DFT results

| compound | case | theory | remark | Arrhenius activation energy at 250 °C, relative to the adsorbed state [eV] | decadic logarithm of the rate coefficient in s⁻¹ for reaction out of the adsorbed state at 250 °C | log10 kr (reverse reaction, kr in s⁻¹) at 250 °C | log10 of the reactive sticking probability at 250 °C |
|---|---|---|---|---|---|---|---|
| a-SiO2 with an OH site density of 4.1 sites/nm² | reaction Ru(tmm)(CO)3 → Ru(tmm)(CO)2* + CO (Ru(tmm)(CO)3 = tricarbonyl(trimethylenemethane)ruthenium) at a full inhibitor layer of 1,3-dimethylimidazol-2-ylidene (bound by IMe + H* → C5H9N2*; 0.7 per nm²), at a gas pressure of 10 Pa, in a 1.45 nm² simulation cell | transition-state theory on optB88-vdW//r2SCAN+rVV10 | not checked against measurements; from a constrained structure, not a true saddle; one patch of a glass that a learned potential made; the slab has a lower form; with estimated vibrations | 1.59 | -3.4 | 6.4 | -13.4 |